monoclinic ZrO2 (P21/c), germanium-for-zirconium substitution paired with a niobium-for-zirconium substitution, charge -2, spin 1/2, about C1 symmetry, nucleus: Nb with 7 O at 2.00 to 2.28 Å, part of the defect and with the most spin
functional: DD-PBE0 on HSE06 geometries
remark: not checked against measurements
C_Q(⁹³Nb): -109 MHz

monoclinic HfO2, indium-for-hafnium substitution paired with a niobium-for-hafnium substitution, charge +1, spin 1/2, about C1 symmetry, nucleus: Nb with 7 O at 1.88 to 2.26 Å, part of the defect, 3.75 Å from the atom with the most spin
functional: r2SCAN on HSE06 geometries
remark: not checked against measurements
C_Q(⁹³Nb): -52.0 MHz

C (Fd-3m), Nb on C's site, charge -1, spin 1, about Td symmetry, nucleus: Nb with 12 C at 1.90 to 2.59 Å, part of the defect and with the most spin
functional: PBEsol on HSE06 geometries
remark: not checked against measurements
C_Q(⁹³Nb): 0.00 MHz

beta-Si3N4, niobium-for-silicon substitution, charge 0, spin 1/2, about Cs symmetry, nucleus: Nb with 5 N at 1.94 to 2.76 Å, part of the defect and with the most spin
functional: DD-PBE0 on HSE06 geometries
remark: not checked against measurements
C_Q(⁹³Nb): -59.3 MHz